compound, system, functional, remark, result
underdense amorphous InGaZnO4 of density 4.75 g/cm³, "O atom (bonded to 2 Ga and 2 Zn; 2.82 Å from the defect) at an O vacancy holding one H (charge -1; as H on metal; the missing O was bonded to 1 In, 1 Ga and 1 Zn; nearest metals In at 2.0 Å, Zn at 2.0 Å, Ga at 2.0 Å, Ga at 3.0 Å and Zn at 3.7 Å)", r²SCAN, "such values missed their lab check; a learned potential made the glass; it may ionize in a larger cell; metals trap two of the electrons, and in HSE06 such forms are almost never as stable as charge +1", oxygen-17 quadrupolar coupling C_Q -2.83 MHz; quadrupolar asymmetry 0.87
"Ru(0001), with a quarter layer of O in hcp hollows (2×2)", "Ta atom (bonded to 5 F, and to O of the surface) of intact adsorbed TaF5, coverage 0.99 per nm²", RPBE ΔSCF on r²SCAN+rVV10 geometries, not checked against measurements; less sure for a transition metal in a compound, work-function-corrected Ta 4f7/2 binding energy shift vs. Ta with 5 bonded F neighbours in TaF5 vapour (Φ of the adsorbate-free surface added) -4.12 eV
gaseous TaCl5, name: tantalum pentachloride, binary-encounter-Bethe (BEB) theory on Hartree-Fock orbitals with an ωB97M-V threshold, not checked against measurements; Hartree-Fock's electronic state may differ from DFT's, 12 eV total electron ionisation (EI) cross-section 0.135 Å²; 15 eV total electron ionisation (EI) cross-section 1.55 Å²; 20 eV total electron ionisation (EI) cross-section 6.11 Å²; 30 eV total electron ionisation (EI) cross-section 12.2 Å²; 50 eV total electron ionisation (EI) cross-section 17.2 Å²; 70 eV total electron ionisation (EI) cross-section 18.2 Å²
gaseous Ru(dmae)⁺, "triplet, cation of: (2-dimethylaminoethoxo)ruthenium", ωB97X-D3(BJ), -, ruthenium–oxygen distance 1.833 Å; ruthenium–nitrogen distance 2.047 Å; nitrogen–ruthenium–oxygen angle 86 deg
gas-phase reaction Nb((CH3)3CN)(N(CH3)2)3 → NbH((CH3)3CN)(N(CH3)2)2 + CH3NCH2, -, transition-state theory on CCSD(T)//PBE0-D3(BJ) with Lindemann falloff, the same calculation in ωB97M-V missed its lab check on main-group rates; the saddle lies below the separated products, log10 k (s⁻¹) at 300 °C in 100 Pa N2 -3.1
"Si(100)-(2×1), with one H on each dimer atom", "inhibitor layer of 3-hexyne (bound by hexyne + H* → C6H11*), 1.18 nm² cell, 0.8 molecules per nm²", r²SCAN+rVV10, this layer may not form, fraction of the surface shadowed by the molecules' van der Waals spheres 0.28; largest opening diameter 7.8 Å; ⟨z_top⟩ of the adsorbed molecules relative to the surface 4.7 Å
6 ML WS2 with layer sequence (AbA)(BcB)(CaC)(AbA)(BcB)(CaC), "stacking written from the bottom layer up, anion sites capitalized", optB86b-vdW, not checked against measurements, out-of-plane distance between the interfacial atomic planes of layers 1 and 2 from the bottom 3.067 Å; out-of-plane distance between the interfacial atomic planes of layers 2 and 3 from the bottom 3.065 Å; out-of-plane distance between the interfacial atomic planes of layers 3 and 4 from the bottom 3.065 Å; out-of-plane distance between the interfacial atomic planes of layers 4 and 5 from the bottom 3.065 Å; out-of-plane distance between the interfacial atomic planes of layers 5 and 6 from the bottom 3.067 Å
free-standing (011) slab of polar orthorhombic (Pca21) Hf0.5Zr0.5O2 with 8 cation layers, "polarization along the c axis, alternating Hf/Zr layers, NH2⁻ added to the positive side and H⁺ to the negative side, 1 of each per 37 Å² surface cell", HSE06 on r²SCAN+rVV10 geometries, not checked against measurements; sensitive to the arrangement of H, vacuum-level shift on going from the negatively to the positively polarised face 1.09 eV
"fluorinated α-Al2O3(0001), θ(F) = 15.3 nm⁻²", "reaction Al(C2H5)* + 2 F* → Al vacancy + AlF2(C2H5)(g) at a top Al atom (originally bonded to 3 O and 3 F), 1.37 nm^2 surface supercell", ωB97M-V//r²SCAN+rVV10, not checked against measurements, desorption energy of the etching product 3.32 eV
"loss of one F atom from adsorbed SiHF2 to the Mo(111) surface, leaving SiHF* and F*", -, rev-vdW-DF2, -, "transition-state F–Si bond length for the bond being broken 2.37 Å; rigid-slab imaginary frequency at the first-order saddle point, given as a positive number 156 cm⁻¹; net Bader charge of the adsorbate at the transition state -1.07 e; E_ZPE(TS) − E_ZPE(IS) -0.04 eV"
bond scission of adsorbed SiCl2CH3 that gives CH3* and SiCl2* on the Si-terminated (10-12) surface of NbSi2, -, rev-vdW-DF2, this method missed its lab check, reaction barrier measured from the adsorbed reactant 0.95 eV
α-cristobalite SiO2(101) with 4.9 Si-H per nm², "recoil ejection of H from the surface, kick along the outward normal to the H atom, which has 1 H-Si bond to the surface and is outermost, 1.63 nm² cell at 0 K", r²SCAN molecular dynamics, "not checked against measurements; from the kinematics of one elastic head-on hit from behind, so not a sputtering threshold", He ion energy required to give the threshold recoil in a head-on elastic collision 6.84 eV; Ne ion energy required to give the threshold recoil in a head-on elastic collision 24.3 eV; Ar ion energy required to give the threshold recoil in a head-on elastic collision 45.8 eV; Kr ion energy required to give the threshold recoil in a head-on elastic collision 93.7 eV; Xe ion energy required to give the threshold recoil in a head-on elastic collision 145 eV; minimum incident electron energy to transfer the threshold recoil energy 2.02 keV
process RuF(g) + e⁻ → Ru(g) + F⁺(g) + 2e⁻, -, r²SCAN-D4//ωB97X-D3(BJ), "not checked against measurements; includes a large, rough spin-orbit shift; an atom's spin-orbit lowering may be too small", thermochemical onset at 0 K 21.91 eV
the gas-phase dissociative ionization e⁻ + GeH2(NH2)2 → GeH2(NH2)⁺ + NH2 + 2 e⁻, -, PBE0-D3(BJ)//ωB97X-D3(BJ), not checked against measurements, thermochemical onset at 0 K 10.34 eV
H2* + Br* → HBr* + H* step on the Si-terminated (112) facet of tetragonal WSi2, -, r²SCAN+rVV10//rev-vdW-DF2, not checked against measurements, ΔrE for separately adsorbed species 0.78 eV
OsO4(OH)2²⁻ (aq), "distorted octahedral coordination, spin singlet", ωB97M-V/SMD//B3LYP-D4 with no outer waters, -, lowest Wiberg bond index (WBI) among the osmium–oxo bonds 1.18; maximum osmium–oxo bond order (Wiberg) 1.29; osmium–hydroxo Wiberg bond order (WBO) 0.37